DFT results

crystal, symmetry, case, functional, remark, result
H interstitial in 4:1:1 (In:Ga:Zn) amorphous In-Ga-Zn oxide, -, mean over samples, HSE06 (relaxed in HSE06) + transition-state theory with r2SCAN prefactors, "a learned potential made the glass; the activation energy is too high, to judge by measurements", "log10 of the defect's diffusivity in cm²/s (at 100 °C, Fermi level at the conduction band minimum, with trapping at charge -1) -19.4; log10 of the defect's diffusivity in cm²/s (at 200 °C, Fermi level at the conduction band minimum, with trapping at charge -1) -15.5; log10 of the defect's diffusivity in cm²/s (at 300 °C, Fermi level at the conduction band minimum, with trapping at charge -1) -13.0; log10 of the defect's diffusivity in cm²/s (at 400 °C, Fermi level at the conduction band minimum, with trapping at charge -1) -11.3"
Al3Ti, "I4/mmm, No. 139", "isolated 1.07 nm thick (001) slab, D022 structure, 5 atomic layers, both faces Al-terminated", RPBE on rescaled r2SCAN geometries, -, density of states at the Fermi level 0.485 states/(eV atom)
the reaction 2 CuAl2(s) + Al(CH3)2Cl(g) → 2/3 Al4C3(s) + 1/3 AlCl3(s) + 2 CuAl(s) + 3 H2(g), -, -, RPBE//rev-vdW-DF2, "this method missed its lab check, putting depositions too far uphill", electronic reaction energy 1.03 eV; reaction free energy with each gas at 1 bar (200 °C) 0.04 eV; reaction free energy with each gas at 1 bar (300 °C) -0.05 eV; reaction free energy with each gas at 1 bar (400 °C) -0.16 eV
single gas-phase pair of neutral B and Tl atoms, -, "lowest electronic state found, head-on collision, by centre-of-mass energy", scalar-relativistic r2SCAN, not checked against measurements, distance of closest approach (at 300 eV) 0.648 Å; distance of closest approach (at 1000 eV) 0.4346 Å; distance of closest approach (at 3000 eV) 0.2837 Å